DFT results

Within r²SCAN+rVV10, a short-circuited Pt(111)/wurtzite Al0.67Sc0.33N(0001)/Pt(111) capacitor (8 cation planes thick, ordered alloy with zigzag chains of the rarer cation, fcc Pt strained to fit the film, abrupt single-domain model, polarized from bottom to top, with one added N atom in the layer of cation plane 2 from the bottom, one per 55 Å², neutral cell, planes counted from the interface that the polarization points away from) (remark: not checked against measurements) is found to have an out-of-plane polar displacement of cations relative to anions in cation layer 7 of 0.50 Å and an out-of-plane polar displacement of cations relative to anions in cation layer 8 of 0.55 Å. a shorted capacitor of wurtzite Zn0.67Mg0.33O (0001) between Mo(110) electrodes (8 cation planes thick, ordered alloy with zigzag chains of the rarer cation, bcc Mo strained to fit the film, single domain, planes counted from the interface that the polarization points away from) was studied in r²SCAN+rVV10 (remark: not checked against measurements; the electrode is strained by up to 5.3%; an interface reacted), where its out-of-plane polar displacement of cations relative to anions in cation layer 7 equals 0.61 Å and its out-of-plane polar displacement of cations relative to anions in cation layer 8 equals 0.59 Å.